Computed values

With DFT-PBEsol, we obtain for a neutral In monovacancy (next to 4 Sb) in monoclinic Al$_{2}$In$_{3}$AsSb$_{4}$ [C2] (30-atom host supercell, chemical potentials taken from the elemental phases) a formation energy E$_{f}$ of 2.4 eV.

Calculations on neutral Li at an interstitial site in hexagonal MoW$_{2}$TaSe$_{8}$ [P$\bar{6}$m2] (36-atom host supercell, chemical potentials taken from the elemental phases) with DFT-HSE06 (remark: doubtful: it includes the strain energy of another functional's geometry) yield a formation energy E$_{f}$ of -0.4 eV.

Calculations on a neutral Sc monovacancy in tetragonal AuNi$_{2}$Sc [P4/mmm] (32-atom host supercell, chemical potentials taken from the elemental phases) with PET-OMat-S (machine-learned potential) yield a formation energy E$_{f}$ of 3.4 eV.

With TM, we obtain for a neutral Sb monovacancy (next to 2 Ga and 2 In) in triclinic AlGa$_{3}$InSb$_{5}$ [P1] (30-atom host supercell, chemical potentials taken from the elemental phases) (remark: doubtful: it includes the strain energy of another functional's geometry) a formation energy E$_{f}$ of 2.2 eV.

Calculations on a neutral Ti interstitial in Ti3InS6 [R-3] (40-atom cell, from the pure elements) with DFT-r2SCAN yield a formation energy E$_{f}$ of -0.7 eV.

With DFT-PBEsol, we obtain for neutral B at an interstitial site in tetragonal Sn$_{3}$AgPd$_{12}$ [P4/mmm] (32-atom host supercell, chemical potentials taken from the elemental phases) a formation energy E$_{f}$ of -0.5 eV.

Calculations on neutral antisite Ti on the Mo sublattice (site 2 of 4) in a sheet of Mo$_{4}$TiS$_{8}$Se$_{2}$ (30-atom host supercell, chemical potentials taken from the elemental phases) with DFT-r2SCAN yield a formation energy E$_{f}$ of -0.9 eV.

With vdW-DF-C09, we obtain for a neutral In monovacancy in orthorhombic In$_{2}$ScN$_{3}$ [Immm] (30-atom host supercell, chemical potentials taken from the elemental phases) (remark: doubtful: it includes the strain energy of another functional's geometry) a formation energy E$_{f}$ of 4.6 eV.

Calculations on a neutral Cr monovacancy (site 3 of 3) in monoclinic Cr$_{5}$CsSe$_{8}$ [C2/m] (28-atom host supercell, chemical potentials taken from the elemental phases) with optPBE-vdW (remark: doubtful: it includes the strain energy of another functional's geometry) yield a formation energy E$_{f}$ of 2.0 eV.

With DFT-HSE06, we obtain for a neutral Se monovacancy (next to 1 Mg and 3 Zn) in tetragonal ordered Mg$_{0.2}$Zn$_{0.8}$Se [I$\bar{4}$] (30-atom host supercell, chemical potentials taken from the elemental phases) a formation energy E$_{f}$ of 3.9 eV.

With DFT-r2SCAN, we obtain for a neutral Pd vacancy (site 2 of 2) in Sc5RuPd4 [P4/mmm] (40-atom cell, from the pure elements) a formation energy E$_{f}$ of 2.4 eV.

Calculations on a neutral Sc monovacancy in tetragonal Ga$_{6}$HfSc [P4/mmm] (32-atom host supercell, chemical potentials taken from the elemental phases) with DFT-PBEsol (remark: doubtful) yield a formation energy E$_{f}$ of 2.4 eV.

Calculations on a neutral Y monovacancy (next to 1 Ga, 7 In and 6 Y) in monoclinic GaIn$_{5}$Y$_{6}$ [C2/m] (36-atom host supercell, chemical potentials taken from the elemental phases) with DFT-PBEsol yield a formation energy E$_{f}$ of 1.5 eV.

With PET-OMat-S (machine-learned potential), we obtain for a neutral Ca vacancy in Ca2RhZn3 [R-3m] (24-atom cell, from the pure elements) a formation energy E$_{f}$ of 1.1 eV.

With MACE-MPA-0 (machine-learned potential), we obtain for a neutral Zn vacancy in LiNbO3-type ZnPbO3 [R3c] (40-atom cell, from the pure elements) a formation energy E$_{f}$ of 4.7 eV.

With DFT-r2SCAN, we obtain for a neutral In monovacancy (site 3 of 4) in trigonal GaIn$_{2}$Sb$_{3}$ [P3m1] (36-atom host supercell, chemical potentials taken from the elemental phases) (remark: doubtful) a formation energy E$_{f}$ of 2.5 eV.

With rMS-RPBEl, we obtain for a neutral Bi monovacancy in monoclinic Bi$_{2}$InTi$_{5}$ [C2/c] (32-atom host supercell, chemical potentials taken from the elemental phases) (remark: doubtful: it includes the strain energy of another functional's geometry) a formation energy E$_{f}$ of 1.9 eV.

With DFT-r2SCAN, we obtain for a neutral H interstitial in Cu2Cr3AsS8 [R-3m] (28-atom cell, from the pure elements) a formation energy E$_{f}$ of 0.3 eV.

With r2SCAN+D3(BJ), we obtain for a neutral B monovacancy in orthorhombic Ti$_{4}$BN$_{2}$ [Cmcm] (42-atom host supercell, chemical potentials taken from the elemental phases) (remark: doubtful: it includes the strain energy of another functional's geometry) a formation energy E$_{f}$ of 2.2 eV.

With r2SCAN+D3(BJ)-ATM, we obtain for a neutral Te monovacancy in triclinic Ga$_{2}$HgSe$_{3}$Te [P1] (35-atom host supercell, chemical potentials taken from the elemental phases) (remark: doubtful: it includes the strain energy of another functional's geometry) a formation energy E$_{f}$ of 1.9 eV.

Calculations on a neutral Ti monovacancy (site 1 of 3) in monoclinic Ti$_{5}$O [C2/c] (in the titanium-rich limit, using a cell of 36 atoms) with SevenNet-l3i5 (machine-learned potential) yield a formation energy E$_{f}$ of 1.4 eV.

With DFT-PBEsol, we obtain for a neutral Ga monovacancy (site 4 of 7) in monoclinic Ga$_{7}$InAs$_{3}$Sb$_{5}$ [Pm] (32-atom host supercell, chemical potentials taken from the elemental phases) a formation energy E$_{f}$ of 1.7 eV.

Calculations on a neutral Zn monovacancy in tetragonal Ga$_{6}$Zn$_{2}$Ba [P4/mmm] (36-atom host supercell, chemical potentials taken from the elemental phases) with DFT-PBEsol yield a formation energy E$_{f}$ of 0.8 eV.

With rVV10, we obtain for a neutral Se monovacancy (site 8 of 9) in trigonal Zr$_{2}$Hf$_{3}$SSe$_{9}$ [P3m1] (45-atom host supercell, chemical potentials taken from the elemental phases) (remark: doubtful) a formation energy E$_{f}$ of 3.4 eV.

With DFT-r2SCAN, we obtain for a neutral O monovacancy (4-fold site) in rhombohedral Ni$_{2}$LiIO$_{6}$ [R3] (40-atom host supercell, chemical potentials taken from the elemental phases) (remark: doubtful: it includes the strain energy of another functional's geometry) a formation energy E$_{f}$ of 3.0 eV.

Calculations on a neutral Au vacancy in AuSn2Sb [R3m] (28-atom cell, from the pure elements) with DFT-PBEsol (remark: doubtful) yield a formation energy E$_{f}$ of 0.7 eV.

With PET-OMat-S (machine-learned potential), we obtain for a neutral Sb monovacancy (site 1 of 4) in monoclinic AlGa$_{4}$InSb$_{6}$ [Cm] (36-atom host supercell, chemical potentials taken from the elemental phases) a formation energy E$_{f}$ of 2.3 eV.

With DFT-HSE06, we obtain for a neutral Te vacancy (next to 3 Au, 2 Ba and 1 La) in BaLaAuTe3 [P21/m] (24-atom cell, from the pure elements) (remark: doubtful: it includes the strain energy of another functional's geometry) a formation energy E$_{f}$ of 1.9 eV.

With DFT-PBEsol, we obtain for a neutral Nb vacancy in Nb2VSi2 [P4/mbm] (30-atom cell, from the pure elements) a formation energy E$_{f}$ of 2.8 eV.

Calculations on neutral antisite Al on the Ga sublattice in tetragonal Al$_{2}$GaFe$_{5}$ [I4/mmm] (32-atom host supercell, chemical potentials taken from the elemental phases) with SevenNet-0 (machine-learned potential) yield a formation energy E$_{f}$ of -0.5 eV.

With rSCAN, we obtain for neutral antisite Se on the Te sublattice (next to 3 Pb and 3 Sn) in trigonal SnPb$_{2}$SeTe$_{2}$ [P3m1] (24-atom host supercell, chemical potentials taken from the elemental phases) (remark: doubtful: it includes the strain energy of another functional's geometry) a formation energy E$_{f}$ of -0.3 eV.

Calculations on neutral antisite Ge on the Sn sublattice in tetragonal SnGe$_{9}$Si$_{2}$ [P$\bar{4}$m2] (48-atom host supercell, chemical potentials taken from the elemental phases) with DFT-PBEsol yield a formation energy E$_{f}$ of -0.2 eV.